DFT results

DFT-PBEsol run on S₄TaW, atomically thin sheet finished: density of states within about 0.4 eV of the Fermi level = 0.410 states/eV per atom
SCAN run on IrCuAl2 (P4/mmm), Zn substituting for Al, 25% Zn finished: density of states within about 0.4 eV of the Fermi level = 0.249 states/eV per atom
DFT (LDA) run on Br₃Cl₃TiZr (P31m, No. 157) finished: density of states within about 0.4 eV of the Fermi level = 0.409 states/eV per atom, spin polarisation near the Fermi level = 50.40 %, largest spin moment on one atom = 0.461 μB
GFN1-xTB (tight binding) run on MoNbS₄ (Cm, No. 8), tellurium substitutional on sulfur (site 3 of 4), 1 of 24 replaced (remark: doubtful: it relaxed to a cell whose proportions differ from the given one's by over 8%) finished: density of states within about 0.4 eV of the Fermi level = 0.628 states/eV per atom
vdW-DF run on TaW3S6Te2 (P3m1), Sb substituting for Te (next to 3 W), 12.5% Sb (remark: doubtful) finished: density of states within about 0.4 eV of the Fermi level = 0.338 states/eV per atom
DFT-PBEsol run on CoIrNi₂Si₄Ti₄ (Pm, No. 6) finished: density of states within about 0.4 eV of the Fermi level = 0.709 states/eV per atom
LAK run on delta′-niobium nitride (P6₃/mmc, No. 194) finished: density of states within about 0.4 eV of the Fermi level = 0.172 states/eV per atom
DFT-PBEsol run on CGe₃ (C2/m, No. 12) finished: density of states within about 0.4 eV of the Fermi level = 0.084 states/eV per atom